51R-SiC (R3m) / r²SCAN (remark: signs depend on the cell's orientation) / Pockels coefficient (r33) -0.12 pm/V
SrAlON (Pca21) / r²SCAN (remark: signs depend on the cell's orientation) / Pockels coefficient (r13) -0.20 pm/V
chalcopyrite zinc silicon nitride / r²SCAN (remark: signs depend on the cell's orientation) / Pockels coefficient (r41) -0.34 pm/V / Pockels coefficient (r63) -0.25 pm/V
Sr2Al2SiO7 (P21, no. 4) / r²SCAN (remark: signs depend on the cell's orientation) / Pockels coefficient (r52) -0.09 pm/V
AlPO4 (P21) / r²SCAN (remark: signs depend on the cell's orientation) / Pockels coefficient (r22) -0.04 pm/V / Pockels coefficient (r32) -0.02 pm/V
LiSiON (Pca21, no. 29) / r²SCAN (remark: signs depend on the cell's orientation) / Pockels coefficient (r13) -0.22 pm/V / Pockels coefficient (r51) 0.16 pm/V
MgAl4S7 (Pmn21, no. 31) / r²SCAN (remark: signs depend on the cell's orientation) / Pockels coefficient (r23) 0.61 pm/V / Pockels coefficient (r33) -0.60 pm/V / Pockels coefficient (r13) -0.36 pm/V / Pockels coefficient (r51) -0.32 pm/V / Pockels coefficient (r42) -0.27 pm/V
Cu2BeSiS4 (I-42m) / r²SCAN (remark: signs depend on the cell's orientation) / Pockels coefficient (r41) 0.15 pm/V
zinc blende beryllium sulfide / r²SCAN (remark: signs depend on the cell's orientation) / Pockels coefficient (r41) 0.24 pm/V
Cu2BeSiSe4 (I-42m, no. 121) / r²SCAN (remark: signs depend on the cell's orientation) / Pockels coefficient (r41) 0.31 pm/V / Pockels coefficient (r63) 0.17 pm/V
Ga3AlN4 (P-43m) / r²SCAN (remark: signs depend on the cell's orientation) / Pockels coefficient (r41) 0.15 pm/V